First-principles data

beta-AgCuPO4; r2SCAN+U; net spin moment: 0.00 Bohr magnetons per atom
tetragonal Sr2Ca5Mg (I4/mmm, tetragonal); DFT-r2SCAN; net spin moment: 0.00 Bohr magnetons per atom
monoclinic TaVFe2Sb2 (Pm, monoclinic); DFT-r2SCAN; net spin moment: 0.00 Bohr magnetons per atom
trigonal NaAmPO4 (P3m1, trigonal); DFT-r2SCAN; net spin moment: 1.00 Bohr magnetons per atom
monoclinic K2Cu3InF12 (C2/m, monoclinic); DFT-r2SCAN; net spin moment: 0.00 Bohr magnetons per atom
tetragonal CoRhPt (I4mm, tetragonal); DFT-r2SCAN; net spin moment: 1.16 Bohr magnetons per atom
triclinic Mn3Pd6Zn (P-1, triclinic); DFT-r2SCAN; net spin moment: 0.00 Bohr magnetons per atom
tetragonal SrScSi (P4/nmm, tetragonal); DFT-r2SCAN; net spin moment: 0.00 Bohr magnetons per atom
Cu8O7 (Cm); DFT-r2SCAN; net spin moment: 0.00 Bohr magnetons per atom
orthorhombic CsScNpS5 (Cmcm, orthorhombic); r2SCAN+rVV10; net spin moment: 0.38 Bohr magnetons per atom
triclinic C9H12CuN4O6 (P-1, triclinic); r2SCAN+rVV10; net spin moment: 0.03 Bohr magnetons per atom
triclinic C6H12CuN6O10 (P-1, triclinic); r2SCAN+U+rVV10; net spin moment: 0.03 Bohr magnetons per atom
monoclinic AcCrSbO6 (Cc, monoclinic); r2SCAN+U; net spin moment: 0.00 Bohr magnetons per atom
orthorhombic Rb4Cu3PuCl12 (Fmmm, orthorhombic); r2SCAN+U+rVV10; net spin moment: 0.15 Bohr magnetons per atom
hexagonal EuNi4B (P6/mmm, hexagonal); DFT-r2SCAN; net spin moment: 1.10 Bohr magnetons per atom
TaNbMnRu (P4mm); DFT-r2SCAN; net spin moment: 0.00 Bohr magnetons per atom